- tetragonal KLiTe in #129, hole carriers: HSE06 + SOC Seebeck coefficient at 600 K (doping 1e+18 per cm³) 621 μV/K, Seebeck coefficient at 600 K (doping 1e+19 per cm³) 423 μV/K, Seebeck coefficient at 600 K (doping 1e+20 per cm³) 231 μV/K, Seebeck coefficient at 600 K (doping 1e+21 per cm³) 96 μV/K
- AlF3 in Pm-3m, holes: HSE06 + SOC Seebeck coefficient at 600 K (doping 1e+18 per cm³) 858 μV/K, Seebeck coefficient at 600 K (doping 1e+19 per cm³) 660 μV/K, Seebeck coefficient at 600 K (doping 1e+20 per cm³) 461 μV/K, Seebeck coefficient at 600 K (doping 1e+21 per cm³) 263 μV/K
- monoclinic Rb₂Te₅ in #12, n-type carriers: r2SCAN + SOC (remark: The undoped crystal's own electrons and holes change the coefficient by 10 μV/K or more up to 10¹⁸ per cm³ at 600 K and up to 10¹⁹ at 900 K, and the second set's often at heavier doping and lower temperature too. Those values hang on the gap, and on giving electrons and holes the same relaxation time. r2SCAN usually makes a gap too narrow. HSE06 gives these bands a gap of 0.76 eV) Seebeck coefficient at 600 K (doping 1e+18 per cm³) -453 μV/K, Seebeck coefficient at 600 K (doping 1e+19 per cm³) -432 μV/K, Seebeck coefficient at 600 K (doping 1e+20 per cm³) -244 μV/K, Seebeck coefficient at 600 K (doping 1e+21 per cm³) -74 μV/K
- Mg3Sb2 in P-3m1, electrons: HSE06 + SOC Seebeck coefficient at 600 K (doping 1e+18 per cm³) -501 μV/K, Seebeck coefficient at 600 K (doping 1e+19 per cm³) -378 μV/K, Seebeck coefficient at 600 K (doping 1e+20 per cm³) -196 μV/K, Seebeck coefficient at 600 K (doping 1e+21 per cm³) -70 μV/K
- monoclinic ordered In₀.₁₂₅Ga₀.₈₇₅N in #8, n-type carriers: r2SCAN + SOC Seebeck coefficient at 600 K (doping 1e+18 per cm³) -355 μV/K, Seebeck coefficient at 600 K (doping 1e+19 per cm³) -171 μV/K, Seebeck coefficient at 600 K (doping 1e+20 per cm³) -53 μV/K
- triclinic CuGaCOCl₄ in #2, hole carriers: r2SCAN + SOC (remark: The holes are so heavy that they may hop rather than move in bands, which the calculation assumes) Seebeck coefficient at 600 K (doping 1e+18 per cm³) 806 μV/K, Seebeck coefficient at 600 K (doping 1e+19 per cm³) 608 μV/K, Seebeck coefficient at 600 K (doping 1e+20 per cm³) 409 μV/K, Seebeck coefficient at 600 K (doping 1e+21 per cm³) 209 μV/K
- C6H6AgClN4O4 in P-1, electrons: r2SCAN + SOC Seebeck coefficient at 600 K (doping 1e+18 per cm³) -738 μV/K, Seebeck coefficient at 600 K (doping 1e+19 per cm³) -540 μV/K, Seebeck coefficient at 600 K (doping 1e+20 per cm³) -341 μV/K, Seebeck coefficient at 600 K (doping 1e+21 per cm³) -141 μV/K
- orthorhombic Ag₂GeTeS₂ in #44, n-type carriers: HSE06 + SOC Seebeck coefficient at 600 K (doping 1e+18 per cm³) -460 μV/K, Seebeck coefficient at 600 K (doping 1e+19 per cm³) -285 μV/K, Seebeck coefficient at 600 K (doping 1e+20 per cm³) -170 μV/K, Seebeck coefficient at 600 K (doping 1e+21 per cm³) -49 μV/K